compound & space group & theory & remark & result \\
\hline
orthorhombic Li$_6$CdTl$_5$ & Immm & r2SCAN & - & Bader partial charge averaged over Li sites 0.86 e; Bader partial charge averaged over Cd sites -0.63 e; Bader partial charge averaged over Tl sites -0.91 e \\
rhombohedral CoMnCr$_2$Se$_6$ & R3 & r2SCAN & - & density of electronic states at ε$_F$ 0.32 per eV per atom \\
Zr4Ti2In3N3 & C2/c & r2SCAN & - & formation enthalpy -1.19 eV per atom \\
monoclinic CuZrI$_6$ & C2 & r²SCAN+rVV10 & - & atomic volume 38.4 Å³/atom \\
C10H9CdNO8 & P-1 & r²SCAN+rVV10 shifted to the HSE06 gap & - & n$_∞$ 1.72; high-frequency relative permittivity 2.95; n at 589 nm 1.75; optical anisotropy Δn in the long-wavelength limit 0.251; birefringence value (Δn) at λ = 589 nm 0.284; ν$_d$ 26 \\
monoclinic V$_3$O$_3$(PO$_4$)$_2$ & P2$_1$/c & HSE06 & - & calculated direct band gap 2.38 eV \\
orthorhombic CaCo$_2$CP & Cmcm & r2SCAN & - & bulk modulus B$_0$ 157 GPa \\
orthorhombic RbCeBr$_3$ & Pnma & r²SCAN+U & - & shortest Ce–Br bond length 2.97 angstrom; shortest Rb–Br bond length 3.53 angstrom \\
orthorhombic Ba$_3$CuAu$_3$ & Imm2 & r2SCAN & - & ħω_p 3.19 eV; √⟨v_F²⟩ 4.31 ×10⁵ m/s; ρλ 23.8 ×10⁻¹⁶ Ω m²; smallest principal plasma frequency 2.88 eV; maximum plasma frequency 3.73 eV; resistivity × MFP along the best axis 19.7 ×10⁻¹⁶ Ω m² \\
TiPd5Sb & P4/mmm & r2SCAN & - & average Bader volume of Ti 9.7 Å^3; average Bader volume of Pd 17.4 Å^3; average Bader volume of Sb 20.3 Å^3 \\
monoclinic KNaScF$_5$ & C2/c & r²SCAN with spin–orbit coupling & - & VB spin splitting 0.00 meV; valence-band spin-splitting coefficient α 0.00 eV Å; spin-orbit-induced spin splitting in the conduction band 0.00 meV; spin-splitting coefficient α$_{CB}$ 0.00 eV Å \\
YbRu & Pm-3m & r2SCAN & metallic, and in good metals electrons carry most of the heat & bulk-to-shear modulus ratio 2.45; v$_l$ 3.84 km/s; transverse speed of sound 1.98 km/s; Debye-averaged speed of sound 2.21 km/s; Debye characteristic temperature 249 K; minimum lattice contribution to the thermal conductivity 0.62 W/(m·K) \\
monoclinic KCeGeSe$_4$ & P2$_1$ & r²SCAN+rVV10 & - & absolute difference between majority- and minority-spin VBM energies 0.96 eV; width of the fully spin-polarized energy window above the CBM 0.18 eV \\
Sc3TiN4 & Cmmm & r2SCAN & - & density of electronic states at ε$_F$ 0.18 per eV per atom \\
tetragonal Ni$_9$RuGa$_2$ & P4/mmm & r2SCAN & - & density of electronic states at ε$_F$ 0.69 per eV per atom \\
La2Au5Al5 & Pmmm & r2SCAN & - & lightness in the CIE L*a*b* color space 82; a* value -1; CIE 1976 b* coordinate 5; chroma (C*$_{ab}$) 5 \\